{"compound": "cleavage by HF with H3PO4 of the Si–O bond of Si(NH2)2(OH)–OSiH3, a silicon oxynitride cluster, in aqueous medium", "system": "3 further explicit waters, etchant at 1 mol/L, its parts already together, associative path", "method": "ωB97M-V/C-PCM//B3LYP-D4", "remark": "this method missed its lab check; the change with temperature is unreliable; probably overstates the barrier, as another protonated group would leave first", "log10 of the Eyring rate per bond in s⁻¹ (80 °C, 1 mol/L of preassociated etchant)": 2.5, "log10 of the Eyring rate per bond in s⁻¹ (160 °C, 1 mol/L of preassociated etchant)": 4.3}
{"compound": "wurtzite GaN", "space_group": "P63mc", "system": "H-Mn pair (H_{i}–Mn_{Ga}), net spin 3 μB at charge +2 and 4 μB at charge +1", "method": "r²SCAN + one-dimensional multiphonon theory with HSE06 coupling", "remark": "the pair isn't bound at some charges; the carrier changes its orbital on the way; from an extrapolated curve; other routes probably dominate; such values missed their lab check badly, and real capture can be far faster", "direct multiphonon capture cross-section at 300 K (electron capture at charge +2) [cm²]": 1.6e-24}
{"compound": "Rh(CH2CHCH2)(CO)2* + O* → Rh(CH2CHCH)(CO)2* + OH* on Rh(111) (7.9 O/nm² precoverage)", "system": "1.01 nm² cell", "method": "RPBE//rev-vdW-DF2", "remark": "the layer rearranges into a higher form than its reference, and a lower one may exist; the search may have missed a lower arrangement of the layer", "activation barrier from the separately adsorbed reactants [eV]": 1.72, "energy of the transition state less that on the clean surface, both relative to the gas [eV]": 2.71}
{"compound": "migration of F along a Σ3 [1-10](111) symmetric tilt grain boundary in fcc-Cu", "method": "DFT (r2SCAN)", "remark": "this method missed its lab check", "energy of the substitutional F above the most stable state of F there [eV]": 0.00, "energy of the pair of substitutional F and a vacancy on Cu sites above the most stable state of F there [eV]": 0.45, "energy of the interstitial F above the most stable state of F there [eV]": 0.82}
{"compound": "Al", "space_group": "Fm-3m", "system": "He migration by the interstitial mechanism, under 1 bar of He, as if the solution stayed dilute and no compound formed", "method": "r²SCAN + harmonic transition-state theory", "remark": "not checked against measurements; rough, as the barrier is comparable to kT", "log10 of the permeability in atoms/(m s) (100 °C)": -37.2, "log10 of the permeability in atoms/(m s) (400 °C)": -13.1, "log10 of the permeability in atoms/(m s) (800 °C)": -1.9}
{"compound": "gas-phase protolysis Cu(hfac)(vtms) + HI → Cu(vtms)I + Hhfac", "system": "Hhfac: hexafluoroacetylacetone (enol), hfac: hexafluoroacetylacetonate, vtms: vinyltrimethylsilane, SiC5H12", "method": "PBE0-D3(BJ)//ωB97X-D3(BJ)", "remark": "the same calculation in ωB97M-V missed its lab check on activation energies", "activation enthalpy at 298 K (from separated reactants, singlet path) [kJ/mol]": -3.2}
{"compound": "amorphous In-Ga-O with In:Ga = 1:5", "system": "In atom (bonded to 6 O; 3.49 Å from the defect) at an O vacancy (charge 0; the missing O was bonded to 3 Ga; nearest metals Ga at 1.5 Å, Ga at 2.0 Å, Ga at 2.1 Å, In at 3.5 Å and Ga at 3.7 Å)", "method": "DFT (r2SCAN)", "remark": "not checked against measurements; a learned potential made the glass; with the core hole its sign may differ", "initial-state In 1s binding-energy shift (relative to its element's mean in the defect-free film) [eV]": 0.15, "initial-state In 1s binding-energy shift (relative to the same atom without the defect) [eV]": -0.10}
{"compound": "hydroxylated anatase TiO2(001), with 4.7 terminal OH per nm²", "system": "O atom (bonded to H and C, and to Ti of the surface) of intact adsorbed EtOH, coverage 0.78 per nm²", "method": "r²SCAN on r²SCAN+rVV10 geometries", "remark": "the real surface's full reconstruction is left out", "Bader charge of O (ground state) [e]": -1.25, "Bader charge of O (with the core hole, counting its charge) [e]": -0.79, "adsorbate's gain of Bader electrons with the core hole (which overstates the charge transfer)": 0.16}